Computed values

With vdW-DF2, we obtain for Ir2CuZn (P4mm, No. 99) a lowest Γ-point phonon frequency excluding acoustic modes (imaginary reported as negative) of 81.19 cm⁻¹.
Calculations on Li2RhIn (F-43m) with PBEsol+DMFT yield a maximum long-time d-shell magnetic moment in the paramagnetic phase of 0.043 μ_B, a max. instantaneous d moment of 1.077 μ_B and a QP mass enhancement of 1.069.